Computed values

ML WSSe (S side down) in contact with Td-MoTe₂
functional: r2SCAN+rVV10
unrelaxed work of separation: 0.271 J/m²
spacing: 3.427 Å
work function of the contact: 4.643 eV
change of vacuum level on adding the sheet: -0.596 eV

F-43m AlAs(110) on Pnma La2TiO5(001)
functional: r2SCAN+rVV10 with HSE06 band edges
valence offset (film less substrate): 2.96 eV
conduction offset (film less substrate): -0.16 eV